Simulation summary

* LuCu4Ga in Cmmm: HSE06 hybrid DFT mean density of states in a window of roughly ±0.2 eV centred on EF 0.380 states/eV per atom
* anti-ThCr2Si2-type La2BiO2: HSE06 hybrid DFT mean atomic volume 24 Å³ per atom